Task: estimate the DFT (r2SCAN) result for tetragonal AlGaSe$_{4}$Sr (P4/nbm, #125).
Answer: calculated smallest direct gap 2.597 eV